Computed values

ullmannite-type PdSbS (space group P2₁3); r2SCAN; unsigned quadrupole coupling constant (QCC) of S: 8.64 MHz; frequency of the uppermost S NQR line: 4.32 MHz
RbTlTcCl6 (space group P-31c); r2SCAN+rVV10; unsigned quadrupole coupling constant (QCC) of Cl: 30.4 MHz; frequency of the uppermost Cl NQR line: 15.2 MHz
RbMnAtO₆ (space group P312); r2SCAN; unsigned quadrupole coupling constant (QCC) of O: 7.67 MHz; frequency of the uppermost O NQR line: 2.13 MHz
ZnMnPa₂O₈ (space group C2); r2SCAN; unsigned quadrupole coupling constant (QCC) of Mn: 17.7 MHz; frequency of the uppermost Mn NQR line: 5.17 MHz